First-principles data

According to DFT (PBEsol), GaAlPSb [Pmm2, orthorhombic] (+6.75% shear strain between [010] and [001]) has a nearest-neighbor distance averaged over all atoms of 2.442 angstrom, a distance from antimony to the closest atom in its first coordination shell of 2.567 angstrom and a maximum first-shell bond length around antimony of 2.635 angstrom.

According to DFT (PBEsol), NiZnGe$_{2}$ [P-3m1, trigonal] (on the lattice of NiZnSn2) has a nearest-neighbor distance averaged over all atoms of 2.516 angstrom and an average of the 6 shortest interatomic distances from the Ge site of 2.731 angstrom.

According to DFT (PBEsol), InGa$_{5}$P$_{3}$As$_{3}$ [Cm, monoclinic] (-2.25% biaxial strain in the (001) plane, other dimensions held) has a nearest-neighbor distance averaged over all atoms of 2.366 angstrom, a distance from phosphorus to the closest atom in its first coordination shell of 2.314 angstrom and a maximum first-shell bond length around phosphorus of 2.488 angstrom.

At the DFT (PBE) level, a nanosheet of germanium monosulfide shows a nearest-neighbor distance averaged over all atoms of 2.423 angstrom, a thickness between the outermost atoms of 2.566 angstrom, an a-axis length of 3.639 angstrom and an average of the 3 shortest interatomic distances from the S site of 2.449 angstrom.